DFT results

At the DFT (LDA) level, a sheet of Sb2Te3 (+4% uniaxial strain in its plane, at right angles to a shortest lattice vector, other dimensions held) shows an electron affinity of 4.37 eV. At the DFT-PBEsol level, a sheet of SnGeBi4Te8 (remark: doubtful) shows an electron affinity of 4.89 eV. According to DFT (LDA), a sheet of BiSbI6 has an electron affinity of 4.15 eV. According to DFT (LDA), a sheet of Mg2Cd2I5Cl3 (+2% biaxial strain in its plane) has an electron affinity of 4.07 eV. According to HSE06@PBE, a sheet of In4SSe2Te3 (on the lattice of Sb4SSe2Te3) (remark: doubtful) has an electron affinity of 3.77 eV. According to PBE+D4, a sheet of GaTe has an electron affinity of 3.77 eV. According to r²SCAN+D4, a sheet of Sb2S3 has an electron affinity of 4.65 eV. At the PBE+D3(BJ) level, a sheet of PbO shows an electron affinity of 2.02 eV. According to DFT-PBE, a sheet of PtTe2 (+2.25% uniaxial strain along a shortest lattice vector) has an electron affinity of 4.09 eV. According to DFT-PBEsol, a sheet of MoSe2 has an electron affinity of 3.79 eV. According to DFT (LDA), a sheet of ScGeSbTe4 (remark: doubtful) has an electron affinity of 4.65 eV. According to rSCAN, a sheet of HfSSe (+2.4% biaxial strain in its plane) (remark: doubtful) has an electron affinity of 4.95 eV. According to PBE+D3(BJ), a sheet of HfSe2 has an electron affinity of 4.95 eV. At the RPBE level, a sheet of HfPtS2Te2 (remark: doubtful) shows an electron affinity of 4.43 eV. According to SCAN, a sheet of SnPtSe4 has an electron affinity of 4.65 eV. According to revPBE+D3, a sheet of CaZnCl4 (+3% biaxial strain in its plane) has an electron affinity of 3.82 eV. At the DFT-HSE06 level, a sheet of SnBr2 shows an electron affinity of 3.96 eV. According to rev-vdW-DF2, a sheet of GeSb2Se2Te2 (remark: doubtful) has an electron affinity of 5.50 eV. At the DFT-HSE06 level, a sheet of Ge2SSe shows an electron affinity of 3.05 eV. According to DFT (LDA), a sheet of InGaS2 (on the lattice of InGaSe2) (remark: doubtful) has an electron affinity of 5.14 eV. According to WC, a sheet of ordered Hf0.5Zr0.5Se2 has an electron affinity of 5.17 eV. According to DFT-HSE06, a sheet of ZrBr2 has an electron affinity of 3.61 eV. At the DFT-r2SCAN level, a sheet of PtSe2 shows an electron affinity of 4.39 eV. At the DFT-PBEsol level, a sheet of TiO2 shows an electron affinity of 5.62 eV. According to DFT (LDA), a sheet of ordered In0.5Ga0.5Te has an electron affinity of 4.09 eV. According to vdW-DF2, a sheet of ordered Bi2S1.5Se1.5 has an electron affinity of 5.62 eV. According to DFT-PBE, a sheet of Sc2Sb2SeS2Te3 has an electron affinity of 4.64 eV. According to DFT-HSE06, a sheet of MnBiSbTe4 has an electron affinity of 3.80 eV. According to DFT (LDA), a sheet of AlSe (on the lattice of GaSe) has an electron affinity of 4.10 eV. At the HSEsol level, a sheet of CuInS2 shows an electron affinity of 4.29 eV. At the HSE06@PBE level, a sheet of ordered MoS1.5Te0.5 (+1.5% biaxial strain in its plane) shows an electron affinity of 3.84 eV. At the DFT-PBE level, a sheet of MnPS3 (+0.75% biaxial strain in its plane) shows an electron affinity of 5.16 eV.